DFT results

Within r²SCAN, Pb4O7Br (space group C2/m) (far pair) (remark: doubtful) is found to have an energy change ΔE on forming the pair from isolated defects of -0.642 eV.
Within AM05, AgNi7B4 (space group Immm) (close pair) (remark: doubtful: it includes the strain energy of another functional's geometry) is found to have an energy change ΔE on forming the pair from isolated defects of -0.047 eV.
Cs4In2SeCl9 (space group I4/mmm) (middle pair) was studied in PET-OMat-S (machine-learned potential), where its energy change ΔE on forming the pair from isolated defects equals 0.060 eV.
Within CHGNet 0.3.0 (machine-learned potential), Mn2ZnGa9 (space group Cm) (close pair) is found to have an energy change ΔE on forming the pair from isolated defects of 0.032 eV.
Within EAM (force field), Al19MgMo4 (space group P1) (middle pair) is found to have an energy change ΔE on forming the pair from isolated defects of 0.025 eV.
Within PET-OMat-S (machine-learned potential), Mo2Ta2SSe6I (space group Pm) (close pair) (remark: doubtful: it includes the strain energy of another functional's geometry) is found to have an energy change ΔE on forming the pair from isolated defects of 0.321 eV.
Within HSE, Pt3Na3K3SbTe5 (space group Cm) (close pair) (remark: doubtful: the reference from which the result counts may be unsound) is found to have an energy change ΔE on forming the pair from isolated defects of -0.258 eV.
Within SCAN+rVV10, Ge8SnSe7 (space group Pm) (middle pair) (remark: doubtful: it includes the strain energy of another functional's geometry) is found to have an energy change ΔE on forming the pair from isolated defects of -0.882 eV.
Within MS-B86bl, Pd25Ta9Si2 (space group C2) (far pair) (remark: doubtful: it includes the strain energy of another functional's geometry) is found to have an energy change ΔE on forming the pair from isolated defects of 0.893 eV.
Within r²SCAN, PbIn7O12 (space group P1) (middle pair) (remark: doubtful: the reference from which the result counts may be unsound) is found to have an energy change ΔE on forming the pair from isolated defects of -0.479 eV.
Within GGA-PBEsol, In7TaPd8 (space group Fd-3m) (far pair) (remark: doubtful) is found to have an energy change ΔE on forming the pair from isolated defects of 0.494 eV.
Within GGA-PBEsol, Na3Fe3Se6H2O22 (space group P1) (close pair) (remark: doubtful) is found to have an energy change ΔE on forming the pair from isolated defects of -0.002 eV.
Mn7FeAl8 (space group Fd-3m) (far pair) was studied in HSE (remark: doubtful: it includes the strain energy of another functional's geometry), where its energy change ΔE on forming the pair from isolated defects equals 0.160 eV.
Within HSE, Co4Mo4VTi7 (space group Amm2) (middle pair) (remark: doubtful: it includes the strain energy of another functional's geometry) is found to have an energy change ΔE on forming the pair from isolated defects of 0.098 eV.
Within TPSS, Ta4ScV7 (space group P2/m) (far pair) (remark: doubtful: it includes the strain energy of another functional's geometry) is found to have an energy change ΔE on forming the pair from isolated defects of -0.054 eV.
Within HSE12s, PdHf7N8 (space group P1) (middle pair) (remark: doubtful: it includes the strain energy of another functional's geometry) is found to have an energy change ΔE on forming the pair from isolated defects of -0.546 eV.